{"formula": "CF2Sc2", "sg": "P-3m1", "case": "point defect Fe_Sc", "xc": "HSE06", "(0/1-) CTL above the VBM [eV]": 1.15, "(0/1-) CTL below the CBM [eV]": 0.70}
{"formula": "Ba2BiInSe5", "sg": "Cmc21", "xc": "r2SCAN+rVV10", "single-axis rms displacement u_rms (Ba, 298 K) [Å]": 0.111, "single-axis rms displacement u_rms (Bi, 298 K) [Å]": 0.109, "single-axis rms displacement u_rms (In, 298 K) [Å]": 0.112, "single-axis rms displacement u_rms (Se, 298 K) [Å]": 0.110}
{"formula": "Ca2CuSi3Zn4", "sg": "P-4m2", "xc": "r²SCAN", "C44 [GPa]": 22.3}
{"formula": "amorphous Hf–Si–O (16.7 at.% Hf, 16.7 at.% Si and 66.7 at.% O)", "case": "point defect Ni_Si", "xc": "HSE06", "remark": "this method failed its lab check; a learned potential made the glass", "σ[ε(0/-1)] over sites, level referenced to the VBM [eV]": 0.30, "σ[ε(-1/-2)] over sites, level referenced to the VBM [eV]": 0.50, "σ[ε(-2/-3)] over sites, level referenced to the VBM [eV]": 0.56}
{"formula": "Pd2Pt3Au", "sg": "C2/m", "xc": "r²SCAN", "electric field gradient Vzz at Au [×10²¹ V/m²]": 1.12, "gold electric field gradient (EFG) asymmetry parameter": 0.46, "magnitude of CQ(Au) [MHz]": 14.9, "highest-frequency Au NQR line [MHz]": 7.69}
{"formula": "AmCl6Fr2Li", "sg": "Fm-3m", "xc": "r2SCAN+rVV10", "calculated band gap [eV]": 0.57}
{"formula": "Al2Au2BaMg", "sg": "P-3m1", "case": "197Au Mössbauer effect", "xc": "r²SCAN", "ΔEQ(Au) [mm/s]": 1.12, "electric field gradient Vzz at Au [×10²¹ V/m²]": 10.6, "gold electric field gradient (EFG) asymmetry parameter": 0.00}
{"formula": "Ag2SSe2Te", "sg": "Cc", "xc": "r2SCAN+rVV10", "rms vibrational amplitude of Se in the a direction at 298 K [Å]": 0.130, "r.m.s. amplitude of vibration of selenium parallel to the b axis at 298 K [Å]": 0.128, "r.m.s. amplitude of thermal vibration of Se along the c-axis at T = 298 K [Å]": 0.146, "rms vibrational amplitude of S in the a direction at 298 K [Å]": 0.147, "r.m.s. amplitude of vibration of sulfur parallel to the b axis at 298 K [Å]": 0.127, "r.m.s. amplitude of thermal vibration of S along the c-axis at T = 298 K [Å]": 0.170}
{"formula": "AgAuBaF6", "sg": "C2", "xc": "r2SCAN shifted to the HSE06 gap", "absorption coefficient at 589 nm from direct transitions [per μm]": 13}
{"formula": "PtSn2Sr", "sg": "Immm", "xc": "r²SCAN", "electric field gradient Vzz at Pt [×10²¹ V/m²]": -14.3, "platinum electric field gradient (EFG) asymmetry parameter": 0.77}
{"formula": "R3m NiS(11-20) on F-43m SiC(110)", "xc": "r2SCAN+rVV10 with HSE06 band edges", "remark": "this method failed a lab check: a barrier's change between two metals on one substrate", "Schottky barrier to the conduction band [eV]": 0.51, "Schottky barrier to the valence band [eV]": 1.71}
{"formula": "BaGeS2", "sg": "P21/c", "case": "electrons as charge carriers", "xc": "r2SCAN + spin-orbit coupling", "(S²σ/τ)_max at room temperature [×10¹⁰ W/(m K² s)]": 15, "(S²σ/τ)_max at T = 600 K [×10¹⁰ W/(m K² s)]": 35, "(S²σ/τ)_max at T = 900 K [×10¹⁰ W/(m K² s)]": 50}
{"formula": "O6ReSr2Yb", "sg": "Fm-3m", "xc": "r²SCAN", "5d orbital population per Yb atom (occupied states)": 1.3, "centroid of the occupied Yb 5d PDOS (EF = 0) [eV]": -5.21, "4f orbital population per Yb atom (occupied states)": 13.3, "centroid of the occupied Yb 4f PDOS (EF = 0) [eV]": -1.27, "5d orbital population per Re atom (occupied states)": 4.2, "centroid of the occupied Re 5d PDOS (EF = 0) [eV]": -5.68}
{"formula": "Al4IrNiSr2", "sg": "Amm2", "case": "193Ir Mössbauer effect", "xc": "r²SCAN", "ΔEQ(Ir) [mm/s]": 3.52, "electric field gradient Vzz at Ir [×10²¹ V/m²]": 22.5, "iridium electric field gradient (EFG) asymmetry parameter": 0.30}
{"formula": "BInIrNi2", "sg": "P4/mmm", "xc": "r²SCAN", "electric field gradient Vzz at Ir [×10²¹ V/m²]": -23.7, "iridium electric field gradient (EFG) asymmetry parameter": 0.00}
{"formula": "AuBaInPd", "sg": "R3m", "case": "197Au Mössbauer effect", "xc": "r²SCAN", "ΔEQ(Au) [mm/s]": 3.11, "electric field gradient Vzz at Au [×10²¹ V/m²]": 29.4, "gold electric field gradient (EFG) asymmetry parameter": 0.00}
{"formula": "Ga9Ir4Sc11", "sg": "Cmmm", "case": "193Ir Mössbauer effect", "xc": "r²SCAN", "ΔEQ(Ir) [mm/s]": 5.22, "electric field gradient Vzz at Ir [×10²¹ V/m²]": 29.8, "iridium electric field gradient (EFG) asymmetry parameter": 0.93}
{"formula": "B6FeO18Sr6Y", "sg": "R-3", "xc": "r2SCAN + spin-orbit coupling", "magnetocrystalline anisotropy constant [MJ/m³]": 0.013, "magnetic anisotropy ΔE [meV per magnetic atom]": 0.033}
{"formula": "rhombohedral TlBiS2(01-12) deposited on hexagonal ZnS(10-10) [4H polytype]", "xc": "r2SCAN+rVV10 with HSE06 band edges", "remark": "this method missed its lab check", "Ec(TlBiS2) - Ec(ZnS) [eV]": -2.11}
{"formula": "Co5Fe", "sg": "P-1", "xc": "r2SCAN + spin-orbit coupling", "orbital contribution to the Fe magnetic moment with spins oriented along [1 −0.56 0.14] [μ_B]": 0.052, "orbital contribution to the Fe magnetic moment with spins oriented along [0 0.44 1] [μ_B]": 0.053}
{"formula": "O6RhSr2Ta", "sg": "I4/m", "case": "point defect W_Ta", "xc": "r2SCAN with HSE06 band edges", "(1+/0) CTL above the VBM [eV]": 2.33, "(1+/0) CTL below the CBM [eV]": 0.69, "(0/1-) CTL above the VBM [eV]": 2.70, "(0/1-) CTL below the CBM [eV]": 0.32}
{"formula": "TaFeNiRu", "sg": "Pmmm", "xc": "r2SCAN + spin-orbit coupling", "magnetocrystalline anisotropy constant [MJ/m³]": 0.35, "magnetic anisotropy ΔE [meV per magnetic atom]": 0.12, "magnetocrystalline anisotropy field μ₀H_A [T]": 1.5, "hardness parameter κ": 1.13, "theoretical limit of the magnetic energy product (BH)_max [kJ/m³]": 68}
{"formula": "film of tetragonal MgF2(100) on trigonal GeO2(10-11)", "xc": "r2SCAN+rVV10", "W_sep [J m-2]": 0.79, "dipole potential step across the interface [eV]": 0.63}
{"formula": "InMo4S8", "sg": "F-43m", "xc": "r²SCAN", "energy above hull (E_hull) [meV per atom]": 15}
{"formula": "Ag2BiSbSr2", "sg": "P-6m2", "xc": "r2SCAN+rVV10", "D(EF) with spin-orbit interaction [per eV per atom]": 0.012}
{"formula": "Pd2PtSn8", "sg": "P-1", "xc": "r²SCAN", "electric field gradient Vzz at Pt [×10²¹ V/m²]": 6.28, "platinum electric field gradient (EFG) asymmetry parameter": 0.54}
{"formula": "rhombohedral AlLaO3", "case": "Ca_La–V_Al pair", "xc": "r²SCAN", "remark": "a level of Ca_La–v_Al may be missing", "metastable (1-/2-) CTL above the VBM [eV]": 0.75, "metastable (2-/3-) CTL above the VBM [eV]": 0.58, "metastable (3-/4-) CTL above the VBM [eV]": 0.53}
{"formula": "chalcopyrite Ga0.5Al0.5As", "case": "point defect Al_i", "xc": "r2SCAN with HSE06 band edges", "remark": "further charges may be stable", "zero-phonon line (ZPL) for electron capture at q = +3 [eV]": 1.51, "relaxation energy E_rel (electron capture, initial charge +3) [eV]": 0.07, "vertical emission energy for radiative electron capture by the +3 state [eV]": 1.44, "300 K emission peak width (FWHM) for capture of a CBM electron by the +3 charge state [eV]": 0.14}
{"formula": "Hf4MnN2", "sg": "Cmcm", "xc": "r2SCAN + spin-orbit coupling", "magnetocrystalline anisotropy constant [MJ/m³]": 0.43, "magnetic anisotropy ΔE [meV per magnetic atom]": 0.28}
{"formula": "Nb6Cr7", "sg": "R-3m", "xc": "r²SCAN", "d ln M/d ln V": 19.5}
{"formula": "C2N2O2Sr", "sg": "R3c", "case": "point defect O_N, site 18b at 0.04 0.13 0.38, in equilibrium with the phases into which the crystal would decompose", "xc": "r2SCAN with HSE06 band edges", "E_f(q = +1, EF = E_VBM) [eV]": -0.97}
{"formula": "Al3FeY2", "sg": "P63/mmc", "xc": "r2SCAN + spin-orbit coupling", "orbital magnetic moment of yttrium with spins along [120] [μ_B]": -0.004, "orbital magnetic moment of iron with spins along [120] [μ_B]": 0.056, "μ_orb of Fe (spins ∥ a) [μ_B]": 0.056}